Computed values

1. 4H-silicon carbide, V_C, C(k) site, total magnetization 1 μ_B (q = -1) and 0 μ_B (q = -2): DD-r²SCAN (remark: one charge is never the lowest (negative U); this level is far from its measurements) mass-weighted displacement ΔQ between the charge states (-1/-2) 2.44 amu^½ Å, largest displacement of an atom between the charge states (-1/-2) 0.36 Å
2. beta-Si3N4 (P63/m), vacancy of N next to a vacancy of Si, on the N site with 3 Si neighbours at a mean 1.74 Å, net spin 1 μB at charge 0 and 0 μB at charge -1, in a metastable form at charge 0: DD-r²SCAN mass-weighted displacement ΔQ between the charge states (0/-1) 0.96 amu^½ Å, largest displacement of an atom between the charge states (0/-1) 0.10 Å
3. α-Al2O3 (R-3c), Y on Al's site, net spin 1 μB at charge +1 and 0 μB at charge 0: DD-r²SCAN mass-weighted displacement ΔQ between the charge states (+1/0) 2.20 amu^½ Å, largest displacement of an atom between the charge states (+1/0) 0.22 Å
4. silicon (Si), Au_i, spin magnetic moments of 0 and 1 μB in charge states +1 and 0, respectively: DD-r²SCAN (remark: one charge is never the lowest (negative U)) mass-weighted displacement ΔQ between the charge states (+1/0) 16.41 amu^½ Å, largest displacement of an atom between the charge states (+1/0) 1.14 Å
5. low quartz (silica), Te_O, M_tot = 2 μ_B at q = +2, M_tot = 1 μ_B at q = +1, metastable state at q = +2: r²SCAN mass-weighted displacement ΔQ between the charge states (+2/+1) 8.71 amu^½ Å, largest displacement of an atom between the charge states (+2/+1) 1.10 Å
6. IGZO (InGaZnO4) (P2/m, monoclinic), V_O–Al_Ga center, cation-ordered cell, O site with 1 Ga + 3 In neighbours and average bond length 2.15 Å, M = 0 μB at charge +2, M = 1 μB at charge +1: DD-r²SCAN (remark: one charge is never the lowest (negative U); the pair isn't bound at some charges) mass-weighted displacement ΔQ between the charge states (+2/+1) 3.65 amu^½ Å, largest displacement of an atom between the charge states (+2/+1) 0.18 Å
7. gallium nitride (GaN), Si_N, spin magnetic moments of 1 and 0 μB in charge states 0 and -1, respectively: DD-r²SCAN mass-weighted displacement ΔQ between the charge states (0/-1) 1.49 amu^½ Å, largest displacement of an atom between the charge states (0/-1) 0.08 Å
8. vacant O site near the interface of the ZrO2/SiO2 stack on the (001) face of Si, a-SiO2 on the top Si(001) face, 2.2 Å into the SiO2 from interface 1, site coordination 2 Si: HSE (remark: one site in one model; one charge is only metastable; not converged with the cell's size; this method missed its lab check; includes rebonding) mass-weighted displacement ΔQ between the charge states (+2/0) 9.3 amu^½ Å